Calculated properties

Crystal  Case  Theory  Remark  Result
β-Si₃N₄(0001) slab with 6.0 NH₂ and 6.0 NH surface sites per nm²  reaction N-GaEt2* + N2H4 → N-GaEt(NHNH2)* + C2H6 (co-reactant's ligand exchange; following N-H* + GaEt3 → N-GaEt2* + C2H6; the grafted Ga is bonded to one N and one NH2 of the surface), simulation cell of area 1.50 nm²  HSE06-D3(BJ)//r²SCAN+rVV10  not checked against measurements  ΔE_ads of the pre-reaction complex (negative when bound) -0.57 eV; ΔE from infinitely separated reactants to infinitely separated products -0.53 eV; final-state energy with the by-product desorbed, referenced to the isolated reactants (best site found) -0.98 eV; pre-desorption reaction energy E_rxn (vs. separated reactants) -0.82 eV; energy cost of releasing the product molecule from the surface into the gas phase 0.29 eV
Si(111) with every top Si atom bearing a single Br  etch step (*Si)3SiBr + Cl(g) → Si-Cl-Si, with the radical bridging the two atoms whose bond has parted (Cl• breaking the Si-Si back bond), cell area 1.15 nm²  HSE06-D3(BJ)//r²SCAN+rVV10 with a CCSD(T) cluster correction  not checked against measurements; the gas has taken charge in one state, which semilocal DFT tends to put too low; without the halogen atom's spin-orbit coupling  ΔE_ads before reaction (negative if bound) -0.15 eV
otherwise Cl-terminated Ge(001)-(2×1)  reaction SiHCl3(g) → SiCl3* + H* (dissociative adsorption) at the two atoms of one dimer (bare Ge and bare Ge), surface supercell of 2.56 nm²  HSE06-D3(BJ)//r²SCAN+rVV10 with a ωB97M-V cluster correction  not checked against measurements  adsorption energy of the reactant before it reacts (negative values mean binding) -0.81 eV; ΔE_rxn from the separated reactants to the product -1.69 eV
OH-terminated α-cristobalite SiO₂(101), 4.9 single SiOH/nm²  reaction O-Sb(OEt)2* + H2O → O-Sb(OH)(OEt)* + EtOH (co-reactant's ligand exchange; following O-H* + Sb(OEt)3 → O-Sb(OEt)2* + EtOH; the grafted Sb is bonded to one O of the surface), surface supercell of 1.63 nm²  ωB97M-V//r²SCAN+rVV10 with a CCSD(T) cluster correction  not checked against measurements  adsorption energy of the reactant before it reacts (negative values mean binding) -0.71 eV; reaction energy after desorption of the gaseous product, relative to the separated reactants 0.31 eV; pre-desorption reaction energy, from separated reactants to adsorbed products 0.22 eV; E_des (product) 0.09 eV
MgCl₂(101̄4)  ligand transfer Cl* + SiI(CH3)3 → I* + SiCl(CH3)3, which hands I to a top Mg atom (originally bonded to 5 Cl), cell area 1.56 nm²  RPBE//r²SCAN+rVV10  not checked against measurements  ΔE_ads before reaction (negative if bound) 0.12 eV; ΔEr from isolated reactants to desorbed products 0.13 eV; energy of the adsorbed product state with respect to the separated reactants 0.86 eV
Si₀.₅Ge₀.₅(100)-(2×1):H (one H per dimer atom)  etch step (*Ge)2(*SiH)Ge• + IF5(g) → (*Ge)2(*SiH)GeF + IF4(g) (the dangling bond taking F from IF5), in-plane cell area of 1.22 nm²  rev-vdW-DF2//r²SCAN+rVV10  not checked against measurements; one random arrangement of the alloy  ΔE_ads prior to reaction (< 0 when bound) -0.33 eV
hydroxylated monoclinic ZrO₂(1̄11) with 2.3 terminal OH, 2.3 bridging OH and 2.3 H₂O per nm²  reaction O-H* + Ti(NMe2)4 → O-Ti(NMe2)3* + HNMe2 (first ligand exchange), surface supercell of 1.33 nm²  rev-vdW-DF2//r²SCAN+rVV10  not checked against measurements  adsorption energy of the reactant before it reacts (negative values mean binding) -0.82 eV; reaction energy after desorption of the gaseous product, relative to the separated reactants -1.07 eV; best-site reaction energy including product desorption, from separated reactants to separated products (best of the sites found) -1.76 eV; pre-desorption reaction energy, from separated reactants to adsorbed products -1.07 eV; E_des (product) 0.00 eV
CoCl₂(101̄4)  ligand transfer Cl* + H(Me2amd) → Me2amd* + HCl (Me2amd = N,N'-dimethylacetamidinate), which hands Me2amd to a top Co atom (originally bonded to 5 Cl), cell area 1.49 nm²  rev-vdW-DF2//r²SCAN+rVV10  not checked against measurements  ΔE_ads before reaction (negative if bound) -1.44 eV; energy of the adsorbed product state with respect to the separated reactants 0.15 eV; energy of the separated products relative to the separated reactants, in the most stable surface configuration found 0.12 eV
surface-fluorinated bixbyite In₂O₃(111) (F coverage: 3.4 atoms/nm²)  ligand transfer F* + AlCl(CH3)2 → CH3* + AlFCl(CH3), which hands CH3 to a top In atom (originally bonded to 3 O and 3 F), cell area 1.78 nm²  r²SCAN+rVV10  not checked against measurements; the reagent may bind far more strongly at the surface's O  ΔE_ads before reaction (negative if bound) -2.35 eV
OH-saturated 4H-SiC(0001) surface, one OH per top Si  reaction O-H* + InMe3 → O-InMe2* + CH4 (first ligand exchange), simulation cell of area 0.98 nm²  HSE06-D3(BJ)//r²SCAN+rVV10 with a CCSD(T) cluster correction  not checked against measurements; on the hexagonally stacked one of this polytype's two terraces  ΔE_ads of the pre-reaction complex (negative when bound) -0.71 eV; ΔE from infinitely separated reactants to infinitely separated products -1.80 eV; pre-desorption reaction energy E_rxn (vs. separated reactants) -1.99 eV; energy cost of releasing the product molecule from the surface into the gas phase 0.19 eV
clean TiO₂ anatase (101)  reaction Ta(NMe2)5 → Ta(NMe2)4* + NMe2* (dissociative adsorption), surface supercell of 1.16 nm²  HSE06-D3(BJ)//r²SCAN+rVV10  not checked against measurements  adsorption energy of the reactant before it reacts (negative values mean binding) -1.75 eV; ΔE_rxn from the separated reactants to the product -1.92 eV; energy of reaction from isolated reactants to product, at the best site identified -2.98 eV
α-AlF3(01-12) at its fivefold site  ligand transfer F* + AlCl(CH3)2 → Cl* + AlF(CH3)2, which hands Cl to a top Al atom (originally bonded to 5 F; already with 2 Cl in place of as many F), 1.92 nm² cell  r²SCAN+rVV10  not checked against measurements  ΔE_ads before reaction (negative if bound) -2.25 eV
hydroxylated α-Al2O3(0001), with 5.1 terminal OH and 5.1 bridging OH per nm²  reaction O-H* + Si2Cl6 → O-Si(SiCl3)Cl2* + HCl (first ligand exchange; SiCl3 = trichlorosilyl), 1.37 nm² cell  rev-vdW-DF2//r²SCAN+rVV10  not checked against measurements  ΔE_ads of the pre-reaction complex (negative when bound) -0.46 eV; ΔE from infinitely separated reactants to infinitely separated products -0.70 eV; final-state energy with the by-product desorbed, referenced to the isolated reactants (best site found) -0.78 eV; pre-desorption reaction energy E_rxn (vs. separated reactants) -0.94 eV; energy cost of releasing the product molecule from the surface into the gas phase 0.23 eV
clean InAs(001)-β2(2×4)  reaction PH3(g) → PH2* + H* (dissociative adsorption; PH2 goes to the In atom and H to the As atom) at a threefold atom at the trench's edge and the dimer atom that it bears (bare In and bare As), surface supercell of 2.96 nm²  RPBE//r²SCAN+rVV10  not checked against measurements  adsorption energy of the reactant before it reacts (negative values mean binding) -0.09 eV; ΔE_rxn from the separated reactants to the product -0.05 eV
H-covered AlN(0001)-2×2 with N adatoms  reaction Ga(C2H5)3(g) + H* → Ga(C2H5)2* + C2H6(g) (exchange with a surface group; the molecule's C atom bonds to the surface group's H atom, and the rest of the molecule stays on the surface) at a surface N adatom, 1.00 nm² cell  HSE06-D3(BJ)//r²SCAN+rVV10  not checked against measurements  adsorption energy of the reactant before it reacts (negative values mean binding) -1.40 eV; reaction energy after desorption of the gaseous product, relative to the separated reactants -1.39 eV; pre-desorption reaction energy, from separated reactants to adsorbed products -1.82 eV; E_des (product) 0.43 eV
bare InP(110)  reaction NH3 → NH2* + H* (dissociative adsorption), 1.47 nm² cell  HSE06-D3(BJ)//r²SCAN+rVV10  not checked against measurements  adsorption energy of the reactant before it reacts (negative values mean binding) -1.26 eV; ΔE_rxn from the separated reactants to the product 0.69 eV; energy of reaction from isolated reactants to product, at the best site identified -0.15 eV